HfO2 with an O vacancy on a threefold site next to Nb and Si (Δμ(O) = −3.4 eV)
functional: VASP (PBEsol, Makov-Payne)
first-electron relaxation energy: 0.860 eV
optical detrapping energy of the first captured electron: 2.53 eV
correlation energy U of the defect center: 0.462 eV
binding energy: 0.389 eV

isolated Ga impurity in Y2O3 at Δμ(O) = −3 eV
functional: HSE06
first-electron relaxation energy: 1.69 eV
optical detrapping energy of the first captured electron: 2.17 eV
correlation energy U of the defect center: -0.781 eV
binding energy: 0.000 eV

fourfold vacancy in ZrO2 at Δμ(O) = −1.85 eV
functional: VASP (PBEsol, Makov-Payne)
first-electron relaxation energy: 0.976 eV
optical detrapping energy of the first captured electron: 2.40 eV
correlation energy U of the defect center: 0.334 eV
binding energy: 0.000 eV